First-principles data

crystal & space group & method & energy of mixing ΔE$_{mix}$ (reference states: Rb$_2$NaAs and Cs$_2$NaAs, both in space group P63/mmc) [meV/atom] \\
\hline
As$_2$Cs$_3$Na$_2$Rb & P3m1 & DFT-HSE06 & 3.254 \\